HSE predicts that LaKSeTe in R3m (on the lattice of LaTlSeTe) has an elastic constant C33 of 44.54 GPa, an elastic constant C44 of 18.13 GPa, a Poisson's ratio (Hill average) of 0.252, a longitudinal speed of sound in a polycrystal of 3.502 km/s, a transverse speed of sound in a polycrystal of 2.016 km/s and an elastic Debye temperature of 203.1 K.